Computed values

1. CoPt2Ni (Pmmm, no. 47), -4.5% (001) biaxial strain: PBEsol total magnetic moment per atom 0.76 μ_B/atom